Simulation summary

Task: estimate the DFT (r2SCAN) result for AgAs₂CuMg₂ (Pm).
Answer: average Bader volume of Mg 6.3 Å³, average Bader volume of Cu 17.2 Å³, average Bader volume of Ag 23.5 Å³ and average Bader volume of As 28.9 Å³

Task: estimate the r²SCAN+rVV10 result for C₁₀H₁₂CuN₂O₈S₂ (P2₁/c).
Answer: local magnetic moment on N 0.05 μB and local magnetic moment on Cu 0.68 μB

Q: What does r²SCAN+rVV10 give for C₁₄H₁₄N₂O₃ (P-1)?
A: The E_form is -0.21 eV/atom.

Q: What does DFT (r2SCAN) give for Sc₂Zn₂Zr (P4/mbm)?
A: The absorption cross section per unit volume of a small sphere in water from 400 to 700 nm is 23 μm²/μm³ and the absorption cross section per unit volume of a small sphere in water from 700 to 1350 nm is 5.4 μm²/μm³.

Task: estimate the r²SCAN+rVV10 result for Sr2Pd2Sb3 (Cmcm).
Answer: real permittivity ε′ at 633 nm -2.8 and optical dielectric constant (imaginary part, 633 nm) 14

Task: estimate the r²SCAN+U result for Rb2TlMn2F7 (I4/mmm).
Answer: magnetic moment per atom 0.00 μB/atom

Task: estimate the DFT (r2SCAN) result for the 99Ru Mössbauer spectrum of Ru₄Si₃V (P4/mmm).
Answer: isomer shift at Ru nuclei with respect to a metallic Ru absorber -0.38 mm/s, Ru quadrupole interaction eQV_zz 0.02 mm/s, electric field gradient Vzz at Ru 0.29 ×10²¹ V/m² and Ru-site field-gradient asymmetry parameter 0.62

Q: What does hybrid DFT (HSE06) give for Br₆INp (C2/m)?
A: The calculated E_gap is 1.68 eV.